r2SCAN+U predicts that BaAcCrO4 [I4mm] has an absolute value of the nuclear quadrupole coupling constant of chromium of 4.33 MHz, a frequency of the uppermost Cr NQR line of 2.17 MHz, an electric field gradient V_zz at Ac of -17.2 ×10²¹ V/m² and a η_Q(Ac) of 0.00.
r2SCAN+rVV10 predicts that 1T-NbS2 has an absolute value of the nuclear quadrupole coupling constant of sulfur of 2.34 MHz and a frequency of the uppermost S NQR line of 1.17 MHz.